When the reaction Ru(EtCp)2 → Ru(EtCp)* + EtCp* (Ru(EtCp)2 = bis(ethylcyclopentadienyl)ruthenium) at a full inhibitor layer of aniline (bound by aniline → C6H6N* + ½ H2; 3.3 per nm²) on clean Ru(10-10) surface (0.92 nm² cell) is calculated with r²SCAN+rVV10 (remark: not checked against measurements; crowded by its periodic images; from a constrained structure, not a true saddle; r2SCAN+rVV10's magnetism here may be an artefact; the inhibitors move aside, over an unknown barrier), the energy barrier with respect to the adsorbed state is 5.85 eV.
When the reaction C11H26NSi* + H2O → C11H27NSi + OH* at a full inhibitor layer of (dimethylamino)dimethyl(octyl)silane (bound by SiMe2(nOct)(NMe2) → SiC11H26N* + CH3*; 1.3 per nm²) on bare W(110) (1.48 nm² cell) is calculated with RPBE//r²SCAN+rVV10 (remark: r2SCAN+rVV10 missed its lab check on layers' densities and losses; crowded by its periodic images; the products lie above the transition state), the energy barrier with respect to the adsorbed state is 0.29 eV and the ETS relative to the separated reactants is 0.67 eV.
We ran r²SCAN+rVV10 on the reaction O-H* + MoO2(acac)2 → O-MoO2(acac)* + Hacac (MoO2(acac)2 = bis(acetylacetonato)dioxomolybdenum) at a full inhibitor layer of acetic acid (bound by AcOH + OH* → C2H3O2* + H2O; 5.4 per nm²) on a-Al2O3 with a surface OH coverage of 7.2 per nm² (1.11 nm² cell) (remark: not checked against measurements; crowded by its periodic images; one patch of a glass that a learned potential made; the inhibitors move aside, over an unknown barrier; the reference layer relaxed to a lower form; the slab has a lower form) and found that its energy barrier with respect to the adsorbed state is 2.72 eV.
We ran ωB97M-V//r²SCAN+rVV10 on the reaction Mo(PhEt)(PhEt·H)* + H2 → MoH(PhEt)(PhEt·H)* + H* (with that H on an atom that held the fragment) on methylated amorphous SiO2 (a model of SiOCH), with 2.8 Si-CH3 and 1.4 OH per nm², carrying the product of O-H* + Mo(PhEt)2 → O-Mo(PhEt)(PhEt·H)* (1.45 nm² cell) (remark: not checked against measurements; a lower path may exist; one patch of a glass that a learned potential made; the precursor's own reaction is doubtful; the slab may have a lower form) and found that its energy barrier with respect to the adsorbed state is 1.39 eV and its ETS relative to the separated reactants is 1.30 eV.
We ran r²SCAN+rVV10 on the reaction Ge-H* + MoCl5 → Ge-Cl* + MoHCl4 on Ge(100)-2×1:H, with a single H on every dimer atom (1.28 nm² cell) (remark: this method missed its lab check on barriers; a lower path may exist; an electron probably moves on adsorption) and found that its energy barrier with respect to the adsorbed state is 0.67 eV.
We ran ωB97M-V//r²SCAN+rVV10 on the reaction MoOCl3* + H2 → MoHOCl2* + HCl on model native oxide of W (amorphous WO3, 4.1 OH per nm²) bearing O-MoOCl3* from O-H* + MoOCl4 → O-MoOCl3* + HCl (1.46 nm² cell) (remark: not checked against measurements; one patch of a glass that a learned potential made; the precursor's own reaction is doubtful; the reference surface relaxed to a lower form) and found that its energy barrier with respect to the adsorbed state is 1.30 eV, its ETS relative to the separated reactants is 1.17 eV, its reaction energy before product desorption, relative to the separated reactants is 0.38 eV, its ΔE_rxn (separated reactants → separated products) is 0.69 eV and its energy required to desorb the gaseous product is 0.31 eV.
We ran HSE06-D3(BJ)//r²SCAN+rVV10 on the reaction Mo(PhEt)2 → Mo(PhEt)* + PhEt (Mo(PhEt)2 = bis(ethylbenzene)molybdenum) on β-Si3N4(0001) with 6.0 OH and 6.0 NH per nm² (1.50 nm² cell) (remark: r2SCAN+rVV10 missed its lab check on barriers; a higher saddle may lie on the way; a lower path may exist; the slab has a lower form) and found that its energy barrier with respect to the adsorbed state is 2.32 eV and its ETS relative to the separated reactants is 1.33 eV.
We ran rev-vdW-DF2//r²SCAN+rVV10 on the reaction Mo(PhEt)2 → C16H19Mo* + H* (by C-H scission; Mo(PhEt)2 = bis(ethylbenzene)molybdenum) on wurtzite CoO(0001) with 5.7 bridging OH per nm² (a model of native cobalt oxide) (1.40 nm² cell) (remark: r2SCAN+rVV10 missed its lab check on barriers; a lower path may exist; a spin crossing wasn't calculated; a structure isn't fully relaxed; this method nearly closes the oxide's gap) and found that its energy barrier with respect to the adsorbed state is 1.63 eV and its ETS relative to the separated reactants is 0.74 eV.
When the reaction [C2H5S]* + Mo(CO)6 → [C2H5S]Mo(CO)5* + CO at a full inhibitor layer of ethanethiol (bound by EtSH → C2H5S* + ½ H2; 5.0 per nm²) on bare TiN(100) slab (1.78 nm² cell) is calculated with r²SCAN+rVV10 (remark: not checked against measurements; an unconfirmed saddle; its electronic state is in doubt; other bonds change too), the energy barrier with respect to the adsorbed state is 1.51 eV.
We ran optB88-vdW//r²SCAN+rVV10 on the reaction O-H* + Ru(tmm)(CO)3 → O-Ru(CO)3(tmm·H)* (Ru(tmm)(CO)3 = tricarbonyl(trimethylenemethane)ruthenium) on (2×1)-reconstructed Si(100) with each dimer capped by one OH and one H (OH groups all on the same side of the row) (1.18 nm² cell) (remark: r2SCAN+rVV10 missed its lab check on barriers) and found that its energy barrier with respect to the adsorbed state is 0.95 eV and its ETS relative to the separated reactants is 0.27 eV.
We ran r²SCAN+rVV10 on the reaction C2H5S2* + H* → ethanedithiol at a full inhibitor layer of 1,2-ethanedithiol (bound by ethanedithiol + OH* → C2H5S2* + H2O; 3.3 per nm²) on a-HfO2 with a surface OH coverage of 6.7 per nm² (1.19 nm² cell) (remark: this method missed its lab check on layers' densities and losses; one patch of a glass that a learned potential made) and found that its reaction barrier is 0.84 eV, its reaction energy excluding product desorption is 0.65 eV, its ΔE_rxn to the separated products is 1.84 eV and its energy required to desorb the gaseous product is 1.19 eV.
When the reaction C4H12NOSi* + H2 → C4H13NOSi + H* at a full inhibitor layer of bis(dimethylamino)dimethylsilane (bound by SiMe2(NMe2)2 + H* → SiC4H12N* + C2H7N; 2.0 per nm²) on OH-terminated a-MoO3 (4.1 OH/nm²) as a model for molybdenum native oxide (1.46 nm² cell) is calculated with HSE06-D3(BJ)//r²SCAN+rVV10 (remark: r2SCAN+rVV10 missed its lab check on layers' densities and losses; one patch of a glass that a learned potential made), the energy barrier with respect to the adsorbed state is 2.05 eV, the ETS relative to the separated reactants is 1.90 eV, the reaction energy before product desorption, relative to the separated reactants is 0.49 eV, the ΔE_rxn (separated reactants → separated products) is 2.12 eV and the energy required to desorb the gaseous product is 1.63 eV.
We ran optB88-vdW//r²SCAN+rVV10 on the reaction CoCp2 → Co(C5H5)* + C5H5* (CoCp2 = bis(cyclopentadienyl)cobalt) at a full inhibitor layer of butanethiol (bound by BuSH → C4H9S* + ½ H2; 6.1 per nm²) on bare Co(0001) (1.47 nm² cell) (remark: not checked against measurements; a surface atom is drawn up, over an unknown barrier; from a constrained structure, not a true saddle; its electronic state is in doubt) and found that its energy barrier with respect to the adsorbed state is 4.60 eV.
We ran RPBE//r²SCAN+rVV10 on the reaction RuCpEt(CO)2 → Ru(C5H5)(CO)2* + Et* (RuCpEt(CO)2 = dicarbonyl(cyclopentadienyl)(ethyl)ruthenium) on model Ru native oxide: disordered RuO2 overlayer on Ru(0001), 3.8 OH per nm² (1.57 nm² cell) (remark: r2SCAN+rVV10 missed its lab check on barriers; its electronic state is in doubt; one patch of a glass that a learned potential made) and found that its energy barrier with respect to the adsorbed state is 1.51 eV and its ETS relative to the separated reactants is 1.99 eV.
When the reaction O-H* + Mo(PhEt)2 → O-Mo(PhEt)(PhEt·H)* (Mo(PhEt)2 = bis(ethylbenzene)molybdenum) on 4H-SiC(0001), with one OH on each top Si atom (0.98 nm² cell) is calculated with optB88-vdW//r²SCAN+rVV10 (remark: r2SCAN+rVV10 missed its lab check on barriers; a lower path may exist; an electron probably moves on adsorption; crowded by its periodic images; on the hexagonally stacked one of this polytype's two terraces), the energy barrier with respect to the adsorbed state is 2.32 eV.
We ran RPBE//r²SCAN+rVV10 on the reaction 2 PC6H6O3* → PC6H6O2* + PC6H5O3* + HO* at a full inhibitor layer of phenylphosphonic acid (bound by PhPO3H2 → PC6H6O3* + ½ H2; 4.7 per nm²) on clean Cu(111) surface (1.48 nm² cell) (remark: r2SCAN+rVV10 missed its lab check on layers' densities and losses) and found that its reaction barrier is 3.06 eV.
We ran rev-vdW-DF2//r²SCAN+rVV10 on the reaction Mo(cht)(CO)2* + H2 → Mo(cht)(CO)2(H2) (which leaves the surface) on Cu2O(100) with 5.6 bridging OH per nm² (a model of copper's native oxide), carrying the product of Mo(cht)(CO)3 → Mo(cht)(CO)2* + CO (1.43 nm² cell) (remark: not checked against measurements; the reference surface relaxed to a lower form) and found that its energy barrier with respect to the adsorbed state is 0.81 eV, its ETS relative to the separated reactants is 0.72 eV, its reaction energy before product desorption, relative to the separated reactants is 0.21 eV, its ΔE_rxn (separated reactants → separated products) is 0.86 eV and its energy required to desorb the gaseous product is 0.65 eV.